Relaxed structures from a DFT study of a neutral Sb atom on As's site in clean GaAs(001)-c(4×4)β, strained by −3.0% in its plane

They can include metastable forms and reference structures, such as a clean host or a free molecule. Learned potentials proposed many of the starting structures, and made any amorphous part.

A slab (As61Ga48H12Sb), relaxed in r2SCAN+rVV10 with the first 28 atoms held:
122
Lattice="10.9565 0 0 0 10.9565 0 0 0 32.5" pbc="T T F"
H 3.302 0.563 6
H 8.78 0.563 6
H 4.915 2.176 6
H 10.394 2.176 6
H 0.563 3.302 6
H 6.041 3.302 6
H 3.302 6.041 6
H 8.78 6.041 6
H 4.915 7.654 6
H 10.394 7.654 6
H 0.563 8.78 6
H 6.041 8.78 6
As 4.109 1.37 7.02
As 9.587 1.37 7.02
As 1.37 4.109 7.02
As 6.848 4.109 7.02
As 4.109 6.848 7.02
As 9.587 6.848 7.02
As 1.37 9.587 7.02
As 6.848 9.587 7.02
Ga 0 0 8.461
Ga 5.478 0 8.461
Ga 2.739 2.739 8.461
Ga 8.217 2.739 8.461
Ga 0 5.478 8.461
Ga 5.478 5.478 8.461
Ga 2.739 8.217 8.461
Ga 8.217 8.217 8.461
As 1.383 1.33 9.909
As 6.862 1.33 9.909
As 4.069 4.122 9.914
As 9.548 4.123 9.908
As 1.384 6.808 9.91
As 6.862 6.809 9.908
As 4.069 9.601 9.908
As 9.548 9.601 9.914
Ga 5.44 2.695 11.325
Ga 10.917 2.7 11.32
Ga 5.438 8.177 11.317
Ga 10.919 8.176 11.326
Ga 2.661 5.403 11.401
Ga 8.142 5.402 11.392
Ga 2.662 10.879 11.394
Ga 8.139 10.884 11.399
As 4.065 1.318 12.785
As 9.541 1.332 12.785
As 1.293 4.038 12.832
As 6.783 4.037 12.827
As 4.066 6.807 12.784
As 9.54 6.798 12.785
As 1.304 9.516 12.832
As 6.771 9.516 12.827
Ga 2.695 2.673 14.249
Ga 5.418 5.431 14.247
Ga 8.17 8.156 14.247
Ga 10.892 10.914 14.249
Ga 8.181 2.688 14.264
Ga 10.883 5.427 14.263
Ga 2.705 8.16 14.263
Ga 5.406 10.898 14.264
As 1.319 1.311 15.696
As 6.797 1.311 15.688
As 4.052 4.058 15.69
As 9.529 4.061 15.74
As 1.319 6.789 15.692
As 6.798 6.789 15.696
As 4.051 9.532 15.74
As 9.527 9.536 15.69
Ga 5.424 2.679 17.127
Ga 2.673 5.412 17.139
Ga 10.912 8.173 17.129
Ga 8.161 10.906 17.137
Ga 10.926 2.678 17.166
Ga 8.149 5.447 17.179
Ga 5.437 8.138 17.169
Ga 2.66 10.907 17.177
As 4.034 1.349 18.593
As 9.556 1.282 18.593
As 1.345 4.047 18.62
As 6.769 4.047 18.591
As 4.027 6.769 18.604
As 9.562 6.819 18.604
As 1.28 9.534 18.62
As 6.813 9.534 18.592
Ga 8.223 2.722 19.984
Ga 10.932 5.435 20.044
Ga 2.654 8.15 20.044
Ga 5.363 10.863 19.985
Ga 2.692 2.688 20.121
Ga 5.341 5.344 20.055
Ga 8.245 8.24 20.055
Ga 10.894 10.897 20.121
As 6.793 6.792 21.306
As 1.315 1.313 21.54
As 9.627 3.999 21.456
As 1.315 6.792 21.534
As 3.958 9.587 21.456
Sb 6.794 1.313 21.599
As 4.008 4.045 21.668
As 9.577 9.54 21.668
Ga 8.154 5.409 22.679
Ga 5.432 8.175 22.678
Ga 10.934 2.67 23.048
Ga 2.652 10.914 23.049
Ga 2.483 5.346 23.072
Ga 0.146 8.239 23.071
Ga 8.365 0.069 23.211
Ga 5.221 2.559 23.209
As 9.425 6.724 24.244
As 4.162 6.861 24.244
As 6.845 4.164 24.277
As 6.741 9.421 24.276
As 3.833 1.284 24.73
As 9.753 1.345 24.73
As 1.307 3.941 24.655
As 1.322 9.643 24.656
As 5.879 5.895 25.747
As 7.707 7.689 25.747
As 8.548 3.215 25.8
As 10.374 5.054 25.783
As 3.213 8.53 25.783
As 5.038 10.37 25.8

A slab (As61Ga48H12Sb), relaxed in r2SCAN+rVV10 with the first 28 atoms held:
122
Lattice="10.9565 0 0 0 10.9565 0 0 0 32.5" pbc="T T F"
H 3.302 0.563 6
H 8.78 0.563 6
H 4.915 2.176 6
H 10.394 2.176 6
H 0.563 3.302 6
H 6.041 3.302 6
H 3.302 6.041 6
H 8.78 6.041 6
H 4.915 7.654 6
H 10.394 7.654 6
H 0.563 8.78 6
H 6.041 8.78 6
As 4.109 1.37 7.02
As 9.587 1.37 7.02
As 1.37 4.109 7.02
As 6.848 4.109 7.02
As 4.109 6.848 7.02
As 9.587 6.848 7.02
As 1.37 9.587 7.02
As 6.848 9.587 7.02
Ga 0 0 8.461
Ga 5.478 0 8.461
Ga 2.739 2.739 8.461
Ga 8.217 2.739 8.461
Ga 0 5.478 8.461
Ga 5.478 5.478 8.461
Ga 2.739 8.217 8.461
Ga 8.217 8.217 8.461
As 1.384 1.331 9.905
As 6.862 1.331 9.913
As 4.07 4.122 9.914
As 9.549 4.122 9.907
As 1.383 6.809 9.913
As 6.862 6.809 9.905
As 4.069 9.601 9.908
As 9.548 9.601 9.914
Ga 5.439 2.699 11.33
Ga 10.919 2.698 11.317
Ga 5.439 8.177 11.315
Ga 10.918 8.177 11.33
Ga 2.662 5.403 11.402
Ga 8.141 5.403 11.388
Ga 2.661 10.883 11.39
Ga 8.141 10.882 11.403
As 4.057 1.32 12.786
As 9.549 1.329 12.785
As 1.295 4.032 12.83
As 6.784 4.045 12.829
As 4.07 6.809 12.784
As 9.536 6.797 12.784
As 1.304 9.523 12.83
As 6.772 9.51 12.829
Ga 2.69 2.672 14.259
Ga 8.187 2.69 14.254
Ga 5.422 5.44 14.255
Ga 10.879 5.418 14.254
Ga 8.166 8.148 14.255
Ga 2.709 8.169 14.254
Ga 5.4 10.897 14.254
Ga 10.898 10.916 14.259
As 1.319 1.312 15.722
As 6.797 1.311 15.662
As 4.054 4.062 15.69
As 9.528 4.059 15.741
As 1.319 6.79 15.662
As 6.797 6.79 15.723
As 4.052 9.535 15.741
As 9.526 9.533 15.69
Ga 5.441 2.679 17.109
Ga 2.673 5.434 17.119
Ga 10.913 8.152 17.109
Ga 8.145 10.907 17.119
Ga 10.912 2.68 17.186
Ga 8.151 5.429 17.198
Ga 5.435 8.157 17.189
Ga 2.674 10.906 17.195
As 4.084 1.348 18.59
As 9.506 1.285 18.59
As 6.771 4.02 18.611
As 1.345 4.08 18.599
As 4.024 6.774 18.605
As 9.566 6.815 18.604
As 1.281 9.502 18.598
As 6.812 9.562 18.612
Ga 2.769 2.764 20.044
Ga 5.348 5.35 20.046
Ga 8.238 8.235 20.045
Ga 10.817 10.821 20.044
Ga 8.157 2.657 20.056
Ga 10.926 5.432 20.057
Ga 2.66 8.153 20.057
Ga 5.429 10.929 20.057
As 6.793 6.792 21.295
As 9.588 3.997 21.458
As 3.997 9.589 21.458
Sb 1.315 1.314 21.555
As 6.794 1.314 21.556
As 1.316 6.792 21.558
As 4.05 4.05 21.67
As 9.535 9.535 21.67
Ga 8.151 5.432 22.674
Ga 5.434 8.154 22.673
Ga 8.265 0.146 23.096
Ga 5.321 2.483 23.094
Ga 10.844 2.743 23.137
Ga 2.484 5.32 23.096
Ga 0.146 8.265 23.095
Ga 2.742 10.842 23.138
As 6.848 4.159 24.249
As 9.426 6.738 24.246
As 4.16 6.848 24.246
As 6.738 9.427 24.248
As 3.96 1.274 24.712
As 9.626 1.356 24.714
As 1.274 3.959 24.714
As 1.356 9.625 24.714
As 5.882 5.883 25.723
As 7.706 7.705 25.723
As 8.497 3.254 25.823
As 10.334 5.092 25.822
As 3.253 8.495 25.821
As 5.089 10.333 25.822

A slab (As61Ga48H12Sb), relaxed in r2SCAN+rVV10 with the first 28 atoms held:
122
Lattice="10.9565 0 0 0 10.9565 0 0 0 32.5" pbc="T T F"
H 3.302 0.563 6
H 8.78 0.563 6
H 4.915 2.176 6
H 10.394 2.176 6
H 0.563 3.302 6
H 6.041 3.302 6
H 3.302 6.041 6
H 8.78 6.041 6
H 4.915 7.654 6
H 10.394 7.654 6
H 0.563 8.78 6
H 6.041 8.78 6
As 4.109 1.37 7.02
As 9.587 1.37 7.02
As 1.37 4.109 7.02
As 6.848 4.109 7.02
As 4.109 6.848 7.02
As 9.587 6.848 7.02
As 1.37 9.587 7.02
As 6.848 9.587 7.02
Ga 0 0 8.461
Ga 5.478 0 8.461
Ga 2.739 2.739 8.461
Ga 8.217 2.739 8.461
Ga 0 5.478 8.461
Ga 5.478 5.478 8.461
Ga 2.739 8.217 8.461
Ga 8.217 8.217 8.461
As 1.383 1.329 9.909
As 6.86 1.333 9.911
As 4.072 4.121 9.913
As 9.545 4.124 9.907
As 1.384 6.81 9.913
As 6.863 6.805 9.906
As 4.068 9.601 9.908
As 9.549 9.601 9.914
Ga 5.437 2.696 11.332
Ga 10.91 2.697 11.314
Ga 5.436 8.17 11.31
Ga 10.919 8.178 11.331
Ga 2.668 5.404 11.398
Ga 8.143 5.404 11.395
Ga 2.661 10.879 11.397
Ga 8.143 10.889 11.398
As 4.059 1.317 12.793
As 9.544 1.331 12.792
As 1.292 4.035 12.814
As 6.782 4.042 12.833
As 4.069 6.807 12.789
As 9.541 6.801 12.79
As 1.304 9.519 12.841
As 6.772 9.511 12.809
Ga 2.669 2.67 14.246
Ga 8.168 8.168 14.243
Ga 5.407 10.879 14.248
Ga 8.178 2.689 14.267
Ga 5.422 5.437 14.26
Ga 10.899 5.425 14.251
Ga 2.707 8.159 14.269
Ga 10.898 10.918 14.265
As 1.317 1.311 15.73
As 6.799 1.282 15.668
As 4.024 4.061 15.673
As 9.553 4.059 15.723
As 1.321 6.789 15.696
As 6.796 6.818 15.703
As 4.052 9.533 15.747
As 9.528 9.537 15.699
Ga 5.351 2.607 17.057
Ga 8.222 5.504 17.132
Ga 10.926 8.183 17.137
Ga 10.91 2.682 17.199
Ga 2.672 5.415 17.152
Ga 5.436 8.158 17.198
Ga 2.665 10.891 17.204
Ga 8.164 10.907 17.152
As 4.034 1.328 18.624
As 9.557 1.263 18.632
Sb 6.772 4.018 18.636
As 1.344 4.052 18.635
As 4.004 6.795 18.62
As 9.588 6.839 18.618
As 1.282 9.53 18.638
As 6.812 9.561 18.624
Ga 2.688 2.687 20.129
Ga 5.256 5.412 20.149
Ga 10.925 5.427 20.066
Ga 2.651 8.166 20.071
Ga 8.241 8.242 20.058
Ga 5.427 10.927 20.062
Ga 10.905 10.885 20.137
Ga 8.238 2.58 20.16
As 6.789 6.819 21.343
As 9.643 3.979 21.507
As 3.979 9.61 21.467
As 1.313 1.317 21.559
As 6.793 1.279 21.602
As 1.313 6.788 21.571
As 3.99 4.026 21.707
As 9.553 9.554 21.675
Ga 8.16 5.415 22.687
Ga 5.426 8.195 22.711
Ga 8.268 0.116 23.13
Ga 5.318 2.491 23.104
Ga 10.952 2.668 23.099
Ga 2.466 5.321 23.13
Ga 0.131 8.259 23.096
Ga 2.663 10.92 23.058
As 6.849 4.149 24.256
As 9.424 6.727 24.261
As 4.146 6.862 24.254
As 6.727 9.439 24.301
As 3.908 1.299 24.679
As 9.674 1.328 24.692
As 1.302 3.928 24.732
As 1.325 9.667 24.671
As 5.869 5.877 25.733
As 8.525 3.211 25.798
As 10.347 5.052 25.813
As 7.694 7.685 25.751
As 3.204 8.534 25.799
As 5.028 10.376 25.819

A slab (As61Ga48H12Sb), relaxed in r2SCAN+rVV10 with the first 28 atoms held:
122
Lattice="10.9565 0 0 0 10.9565 0 0 0 32.5" pbc="T T F"
H 3.302 0.563 6
H 8.78 0.563 6
H 4.915 2.176 6
H 10.394 2.176 6
H 0.563 3.302 6
H 6.041 3.302 6
H 3.302 6.041 6
H 8.78 6.041 6
H 4.915 7.654 6
H 10.394 7.654 6
H 0.563 8.78 6
H 6.041 8.78 6
As 4.109 1.37 7.02
As 9.587 1.37 7.02
As 1.37 4.109 7.02
As 6.848 4.109 7.02
As 4.109 6.848 7.02
As 9.587 6.848 7.02
As 1.37 9.587 7.02
As 6.848 9.587 7.02
Ga 0 0 8.461
Ga 5.478 0 8.461
Ga 2.739 2.739 8.461
Ga 8.217 2.739 8.461
Ga 0 5.478 8.461
Ga 5.478 5.478 8.461
Ga 2.739 8.217 8.461
Ga 8.217 8.217 8.461
As 1.387 1.329 9.907
As 6.858 1.332 9.911
As 4.07 4.119 9.913
As 9.548 4.124 9.908
As 1.382 6.808 9.913
As 6.863 6.809 9.907
As 4.067 9.605 9.906
As 9.548 9.599 9.914
Ga 5.44 2.699 11.333
Ga 10.923 2.701 11.313
Ga 5.44 8.184 11.31
Ga 10.917 8.176 11.331
Ga 2.659 5.396 11.397
Ga 8.142 5.403 11.394
Ga 2.661 10.878 11.399
Ga 8.134 10.879 11.397
As 4.061 1.319 12.792
As 9.545 1.33 12.767
As 1.293 4.034 12.837
As 6.784 4.044 12.835
As 4.067 6.809 12.762
As 9.538 6.798 12.793
As 1.302 9.516 12.838
As 6.771 9.512 12.833
Ga 8.2 2.687 14.248
Ga 5.419 5.459 14.24
Ga 2.706 8.142 14.25
Ga 10.88 10.917 14.246
Ga 2.689 2.668 14.263
Ga 10.883 5.424 14.269
Ga 8.166 8.15 14.262
Ga 5.406 10.9 14.266
As 1.291 1.311 15.705
As 6.827 1.308 15.668
As 4.049 4.089 15.67
As 9.528 4.059 15.747
As 1.319 6.787 15.696
As 6.796 6.791 15.726
As 4.053 9.506 15.722
As 9.526 9.535 15.699
Ga 5.497 2.754 17.052
Ga 10.899 8.156 17.137
Ga 2.603 10.828 17.129
Ga 10.907 2.681 17.198
Ga 2.671 5.415 17.153
Ga 8.16 5.441 17.204
Ga 5.436 8.153 17.199
Ga 8.164 10.905 17.153
As 9.532 1.284 18.628
Sb 4.057 1.352 18.63
As 6.791 4.042 18.621
As 1.32 4.073 18.64
As 4.025 6.772 18.617
As 9.562 6.813 18.62
As 1.257 9.505 18.635
As 6.835 9.536 18.629
Ga 8.159 2.657 20.064
Ga 5.34 5.344 20.059
Ga 10.908 5.438 20.072
Ga 2.661 8.153 20.064
Ga 8.256 8.229 20.068
Ga 10.891 10.897 20.129
Ga 2.617 2.765 20.217
Ga 5.505 10.853 20.151
As 6.791 6.789 21.319
As 9.605 3.973 21.474
As 3.978 9.579 21.493
As 1.285 1.313 21.585
As 6.825 1.313 21.601
As 1.316 6.79 21.568
As 4.029 4.061 21.705
As 9.558 9.56 21.678
Ga 8.16 5.413 22.69
Ga 5.415 8.14 22.71
Ga 8.289 0.139 23.134
Ga 5.318 2.49 23.099
Ga 10.9 2.659 23.091
Ga 2.488 5.339 23.127
Ga 0.141 8.265 23.095
Ga 2.665 10.921 23.065
As 6.852 4.151 24.266
As 9.432 6.731 24.252
As 4.15 6.856 24.295
As 6.731 9.431 24.258
As 3.915 1.301 24.678
As 9.674 1.332 24.728
As 1.29 3.922 24.688
As 1.33 9.667 24.68
As 7.708 7.703 25.737
As 8.529 3.23 25.814
As 10.364 5.061 25.802
As 5.893 5.88 25.754
As 3.219 8.552 25.814
As 5.056 10.377 25.797

A slab (As61Ga48H12Sb), relaxed in r2SCAN+rVV10 with the first 28 atoms held:
122
Lattice="10.9565 0 0 0 10.9565 0 0 0 32.5" pbc="T T F"
H 3.302 0.563 6
H 8.78 0.563 6
H 4.915 2.176 6
H 10.394 2.176 6
H 0.563 3.302 6
H 6.041 3.302 6
H 3.302 6.041 6
H 8.78 6.041 6
H 4.915 7.654 6
H 10.394 7.654 6
H 0.563 8.78 6
H 6.041 8.78 6
As 4.109 1.37 7.02
As 9.587 1.37 7.02
As 1.37 4.109 7.02
As 6.848 4.109 7.02
As 4.109 6.848 7.02
As 9.587 6.848 7.02
As 1.37 9.587 7.02
As 6.848 9.587 7.02
Ga 0 0 8.461
Ga 5.478 0 8.461
Ga 2.739 2.739 8.461
Ga 8.217 2.739 8.461
Ga 0 5.478 8.461
Ga 5.478 5.478 8.461
Ga 2.739 8.217 8.461
Ga 8.217 8.217 8.461
As 1.383 1.331 9.914
As 6.862 1.331 9.901
As 4.069 4.12 9.917
As 9.549 4.122 9.911
As 1.385 6.808 9.9
As 6.862 6.809 9.91
As 4.069 9.602 9.911
As 9.55 9.601 9.917
Ga 5.437 2.681 11.321
Ga 10.916 2.7 11.328
Ga 5.44 8.177 11.322
Ga 10.936 8.18 11.32
Ga 2.646 5.399 11.393
Ga 8.141 5.404 11.395
Ga 2.664 10.88 11.4
Ga 8.144 10.898 11.394
As 4.061 1.317 12.801
As 9.546 1.332 12.8
As 1.292 4.035 12.845
As 6.785 4.015 12.816
As 4.041 6.81 12.77
As 9.568 6.795 12.769
As 1.307 9.52 12.845
As 6.772 9.538 12.816
Ga 5.348 5.366 14.191
Ga 8.241 8.219 14.19
Ga 2.676 2.657 14.272
Ga 8.18 2.686 14.281
Ga 10.883 5.425 14.28
Ga 2.705 8.161 14.28
Ga 5.408 10.9 14.281
Ga 10.912 10.929 14.272
As 1.319 1.312 15.744
As 6.797 1.311 15.707
As 4.031 4.037 15.707
As 1.319 6.79 15.707
Sb 6.798 6.789 15.744
As 9.55 9.557 15.707
As 9.55 4.038 15.763
As 4.031 9.555 15.763
Ga 5.422 2.678 17.148
Ga 10.915 8.17 17.148
Ga 10.922 2.671 17.212
Ga 2.673 5.416 17.157
Ga 2.665 10.914 17.221
Ga 8.165 10.908 17.157
Ga 8.225 5.356 17.304
Ga 5.363 8.23 17.295
As 4.058 1.349 18.64
As 9.533 1.283 18.64
As 1.347 4.054 18.648
As 1.28 9.529 18.648
As 6.769 3.99 18.665
As 3.995 6.772 18.658
As 9.596 6.817 18.658
As 6.815 9.592 18.665
Ga 8.159 2.636 20.099
Ga 2.694 2.69 20.139
Ga 5.343 5.344 20.074
Ga 10.948 5.43 20.1
Ga 2.64 8.155 20.1
Ga 8.245 8.241 20.074
Ga 5.428 10.95 20.1
Ga 10.893 10.896 20.14
As 6.794 6.792 21.325
As 9.61 3.976 21.479
As 3.976 9.61 21.479
As 1.316 1.314 21.559
As 6.794 1.314 21.61
As 1.316 6.792 21.61
As 4.029 4.029 21.682
As 9.557 9.557 21.683
Ga 8.166 5.418 22.693
Ga 5.421 8.168 22.692
Ga 8.27 0.128 23.122
Ga 5.317 2.501 23.12
Ga 10.926 2.662 23.071
Ga 2.502 5.315 23.121
Ga 0.128 8.269 23.121
Ga 2.661 10.924 23.071
As 6.855 4.156 24.268
As 9.429 6.731 24.265
As 4.158 6.855 24.265
As 6.731 9.43 24.268
As 3.911 1.301 24.691
As 9.677 1.329 24.692
As 1.302 3.911 24.692
As 1.329 9.674 24.692
As 5.886 5.887 25.745
As 7.702 7.701 25.746
As 8.54 3.219 25.801
As 10.37 5.05 25.801
As 3.218 8.536 25.8
As 5.048 10.368 25.801

A slab (As61Ga48H12Sb), relaxed in r2SCAN+rVV10 with the first 28 atoms held:
122
Lattice="10.9565 0 0 0 10.9565 0 0 0 32.5" pbc="T T F"
H 3.302 0.563 6
H 8.78 0.563 6
H 4.915 2.176 6
H 10.394 2.176 6
H 0.563 3.302 6
H 6.041 3.302 6
H 3.302 6.041 6
H 8.78 6.041 6
H 4.915 7.654 6
H 10.394 7.654 6
H 0.563 8.78 6
H 6.041 8.78 6
As 4.109 1.37 7.02
As 9.587 1.37 7.02
As 1.37 4.109 7.02
As 6.848 4.109 7.02
As 4.109 6.848 7.02
As 9.587 6.848 7.02
As 1.37 9.587 7.02
As 6.848 9.587 7.02
Ga 0 0 8.461
Ga 5.478 0 8.461
Ga 2.739 2.739 8.461
Ga 8.217 2.739 8.461
Ga 0 5.478 8.461
Ga 5.478 5.478 8.461
Ga 2.739 8.217 8.461
Ga 8.217 8.217 8.461
As 1.381 1.33 9.912
As 6.861 1.33 9.916
As 4.069 4.122 9.917
As 9.548 4.123 9.896
As 1.383 6.808 9.916
As 6.862 6.81 9.91
As 4.068 9.603 9.895
As 9.548 9.601 9.919
Ga 5.437 2.699 11.333
Ga 10.9 2.698 11.312
Ga 5.44 8.195 11.307
Ga 10.919 8.176 11.336
Ga 2.662 5.401 11.408
Ga 8.157 5.404 11.383
Ga 2.659 10.864 11.386
Ga 8.14 10.883 11.41
As 4.062 1.291 12.775
As 9.542 1.33 12.8
As 1.266 4.037 12.82
As 6.808 4.041 12.817
As 4.065 6.837 12.769
As 9.54 6.799 12.797
As 1.302 9.517 12.845
As 6.772 9.513 12.841
Ga 2.615 2.596 14.196
Ga 5.493 5.515 14.19
Ga 8.18 2.687 14.281
Ga 10.879 5.426 14.281
Ga 2.704 8.162 14.28
Ga 8.18 8.162 14.27
Ga 5.407 10.897 14.28
Ga 10.885 10.905 14.273
As 1.295 1.289 15.74
As 6.819 1.287 15.71
Sb 4.051 4.062 15.714
As 1.294 6.813 15.711
As 6.819 6.813 15.738
As 9.526 9.535 15.714
As 9.526 4.059 15.759
As 4.051 9.534 15.759
Ga 5.497 2.603 17.232
Ga 10.907 2.682 17.206
Ga 8.149 5.429 17.216
Ga 2.594 5.492 17.245
Ga 5.434 8.157 17.206
Ga 10.9 8.182 17.157
Ga 2.675 10.901 17.215
Ga 8.174 10.894 17.167
As 9.533 1.286 18.642
As 9.561 6.813 18.632
As 6.808 9.558 18.64
As 4.054 1.319 18.667
As 6.798 4.021 18.667
As 1.313 4.052 18.676
As 4.024 6.803 18.66
As 1.282 9.531 18.65
Ga 2.692 2.689 20.144
Ga 8.177 2.658 20.102
Ga 5.337 5.341 20.073
Ga 10.901 5.427 20.102
Ga 2.66 8.176 20.103
Ga 8.241 8.239 20.071
Ga 5.423 10.906 20.1
Ga 10.894 10.899 20.142
As 6.79 6.79 21.326
As 9.606 3.976 21.512
As 3.974 9.609 21.512
As 1.314 1.314 21.566
As 6.793 1.309 21.581
As 1.31 6.793 21.582
As 4.027 4.028 21.684
As 9.555 9.557 21.679
Ga 8.152 5.419 22.707
Ga 5.421 8.156 22.705
Ga 8.266 0.134 23.11
Ga 5.318 2.488 23.108
Ga 10.931 2.659 23.086
Ga 2.487 5.318 23.109
Ga 0.133 8.267 23.109
Ga 2.656 10.931 23.087
As 6.847 4.149 24.275
As 9.428 6.731 24.267
As 4.149 6.849 24.271
As 6.73 9.431 24.269
As 3.917 1.306 24.697
As 9.668 1.323 24.694
As 1.304 3.918 24.699
As 1.322 9.667 24.695
As 7.7 7.7 25.75
As 8.537 3.215 25.804
As 10.367 5.051 25.805
As 5.879 5.883 25.753
As 3.213 8.534 25.804
As 5.046 10.367 25.804

A slab (As61Ga48H12Sb), relaxed in r2SCAN+rVV10 with the first 28 atoms held:
122
Lattice="10.9565 0 0 0 10.9565 0 0 0 32.5" pbc="T T F"
H 3.302 0.563 6
H 8.78 0.563 6
H 4.915 2.176 6
H 10.394 2.176 6
H 0.563 3.302 6
H 6.041 3.302 6
H 3.302 6.041 6
H 8.78 6.041 6
H 4.915 7.654 6
H 10.394 7.654 6
H 0.563 8.78 6
H 6.041 8.78 6
As 4.109 1.37 7.02
As 9.587 1.37 7.02
As 1.37 4.109 7.02
As 6.848 4.109 7.02
As 4.109 6.848 7.02
As 9.587 6.848 7.02
As 1.37 9.587 7.02
As 6.848 9.587 7.02
Ga 0 0 8.461
Ga 5.478 0 8.461
Ga 2.739 2.739 8.461
Ga 8.217 2.739 8.461
Ga 0 5.478 8.461
Ga 5.478 5.478 8.461
Ga 2.739 8.217 8.461
Ga 8.217 8.217 8.461
As 1.383 1.331 9.912
As 6.86 1.33 9.915
As 4.069 4.123 9.903
As 9.549 4.122 9.91
As 1.384 6.811 9.915
As 6.861 6.809 9.91
As 4.069 9.601 9.913
As 9.547 9.603 9.902
Ga 5.422 2.696 11.321
Ga 10.916 2.701 11.325
Ga 5.439 8.177 11.325
Ga 10.921 8.195 11.32
Ga 2.677 5.405 11.394
Ga 8.143 5.402 11.395
Ga 2.663 10.882 11.4
Ga 8.138 10.867 11.394
As 4.059 1.319 12.8
As 9.547 1.303 12.775
As 1.319 4.035 12.821
As 6.756 4.045 12.816
As 4.07 6.809 12.796
As 9.535 6.827 12.769
As 1.306 9.521 12.844
As 6.771 9.511 12.841
Ga 8.108 2.616 14.198
Ga 10.951 5.5 14.198
Ga 2.689 2.67 14.277
Ga 5.419 5.439 14.274
Ga 2.718 8.174 14.276
Ga 8.166 8.151 14.273
Ga 5.395 10.888 14.276
Ga 10.899 10.916 14.276
As 1.34 1.29 15.746
As 6.775 1.29 15.705
As 4.052 4.06 15.709
As 1.341 6.812 15.705
As 6.775 6.813 15.744
As 9.528 9.535 15.709
Sb 9.526 4.062 15.766
As 4.052 9.535 15.76
Ga 5.42 2.68 17.148
Ga 10.912 8.172 17.148
Ga 2.675 5.416 17.157
Ga 5.423 8.169 17.213
Ga 2.688 10.891 17.221
Ga 8.164 10.905 17.157
Ga 0.028 2.609 17.292
Ga 8.073 5.507 17.306
As 4.058 1.349 18.64
As 4.023 6.773 18.631
As 1.28 9.529 18.648
As 6.814 9.563 18.638
As 9.531 1.255 18.667
As 6.739 4.021 18.664
As 1.376 4.055 18.675
As 9.565 6.847 18.657
Ga 8.159 2.659 20.078
Ga 5.319 5.344 20.094
Ga 10.924 5.429 20.079
Ga 2.658 8.154 20.076
Ga 8.245 8.263 20.094
Ga 5.429 10.93 20.076
Ga 2.712 2.688 20.162
Ga 10.893 10.878 20.162
As 6.791 6.794 21.324
As 9.607 3.979 21.476
As 3.977 9.609 21.472
As 1.316 1.313 21.565
As 6.794 1.315 21.579
As 1.315 6.792 21.58
As 4.028 4.029 21.71
As 9.556 9.558 21.711
Ga 8.164 5.42 22.692
Ga 5.419 8.169 22.692
Ga 8.263 0.145 23.118
Ga 5.328 2.49 23.117
Ga 10.923 2.664 23.071
Ga 2.485 5.322 23.118
Ga 0.139 8.258 23.118
Ga 2.665 10.919 23.071
As 6.859 4.152 24.267
As 9.433 6.727 24.264
As 4.151 6.858 24.262
As 6.728 9.436 24.264
As 3.917 1.296 24.688
As 9.669 1.336 24.693
As 1.294 3.917 24.693
As 1.334 9.667 24.69
As 5.883 5.887 25.736
As 7.702 7.703 25.737
As 8.537 3.223 25.809
As 10.365 5.052 25.808
As 3.22 8.534 25.804
As 5.049 10.366 25.805
